Computed values

1. YPd2Al3 in P6/mmm, no. 191, on the lattice of YCu2Al3: DFT-LDA density of states N(E) averaged over approximately EF ± 0.2 eV 0.412 states/eV per atom
2. Ga3B4As7 in R3m: r2SCAN meta-GGA lowest zone-center optical phonon frequency (negative if imaginary) 45.89 cm⁻¹, isotropic average of the lattice thermal conductivity tensor at room temperature 38.44 W m-1 K-1, κ_lat ⊥ c at room temperature 46.64 W m-1 K-1, c-axis phonon thermal conductivity κph at room temperature 22.05 W m-1 K-1, isotopically pure lattice thermal conductivity κ_pure at room temperature, averaged over x, y and z 39.65 W m-1 K-1
3. PbZn3SSe3 in Pmm2, no. 25: PET-OMat-S (machine-learned potential) lowest zone-center optical phonon frequency (negative if imaginary) 24.19 cm⁻¹
4. NaAlSnTeSe3 in P1, no. 1: HSE06 hybrid DFT (remark: doubtful: it includes the strain energy of another functional's geometry) mixing enthalpy with respect to I-4 NaAlSnSe4 and I-4 NaAlSnTe4 1.701 meV/atom
5. ordered Mo0.5W0.5Rh2Cu in Cmmm, no. 65: DFT (PBEsol) (remark: doubtful: it relaxed to a cell whose proportions differ from the given one's by over 8%) E_f -0.1 eV atom⁻¹
6. Ti4Al3 in P6/mmm, no. 191: EAM (force field) (remark: doubtful: it relaxed to a cell whose proportions differ from the given one's by over 8%) volume per atom 17 Å^3/atom
7. In3B2AsSb4 in R3m, no. 160: PET-OMAD-S (machine-learned potential) (remark: doubtful: the cell isn't fully relaxed) volume per atom 26 Å^3/atom
8. MoSSe in P21/m: PBEsol+DMFT largest persistent d-electron local moment in the paramagnet 0.009 Bohr magnetons, largest instantaneous d-shell moment m_inst 1.721 Bohr magnetons, quasiparticle mass enhancement 1.056
9. ordered Ga0.5Al0.5Sb in I-42d, no. 122: r2SCAN meta-GGA bulk modulus B 55 GPa
10. YbPdLi4 in F-43m, no. 216: HSE06 hybrid DFT (remark: doubtful) density of states N(E) averaged over approximately EF ± 0.2 eV 0.384 states/eV per atom
11. MgBe2Te3 in Cc: r2SCAN meta-GGA electron effective mass m* 0.36 m_e
12. TaV5 in P-3m1, no. 164: HSE06 hybrid DFT E_f 0.0 eV atom⁻¹
13. Tl4SbBi3 in P-43m: DFT-LDA E_f 0.2 eV atom⁻¹
14. NaLi2Zr3Rh3Sn3 in Imm2, no. 44, at 12 GPa: PBEsol+DMFT largest persistent d-electron local moment in the paramagnet 0.036 Bohr magnetons, largest instantaneous d-shell moment m_inst 1.180 Bohr magnetons
15. Mg4AgAl in I422, no. 97: r2SCAN meta-GGA density 3.116 g/cm³, mean distance to the closest neighbouring atom 2.815 Å, average of the 10 shortest interatomic distances from the Ag site 2.840 Å
16. Hf6Mn3NiIr2 in Immm, no. 71: mBEEF magnetic moment 0.1 μB/atom
17. Li2SiSSe2 in Imm2, no. 44, on the lattice of Li2GeSSe2: LC-ωPBE calculated band-gap energy 6.3 eV
18. cubic SrTiO3 in Pm-3m, no. 221: HSE06 hybrid DFT calculated band-gap energy 3.4 eV; vs measured: band gap 3.2 eV (298 K)
19. ScNbO4 in C2/m: DFT-LDA (remark: doubtful) directionally averaged hole effective mass (harmonic mean) 5.113 m_e
20. Ti4GaSn in P-6m2, no. 187: HSE06 hybrid DFT (remark: doubtful: the k-mesh, or the interpolation on it, may be too coarse) density of states N(E) averaged over approximately EF ± 0.2 eV 0.555 states/eV per atom
21. BaPdAu2 in R-3m, no. 166: PET-MAD-S 1.6 (machine-learned potential) E_f -0.6 eV atom⁻¹
22. Zr2AgIn in P4/mmm, no. 123: HSE06 hybrid DFT elastic-constant Debye temperature TD 263.8 K
23. ordered Cd0.875Zn0.125Te in P3m1, no. 156: SG4 directionally averaged hole effective mass (harmonic mean) 0.185 m_e
24. Ba2CaCl6 in P-62m, no. 189: r2SCAN meta-GGA electron effective mass m* 0.59 m_e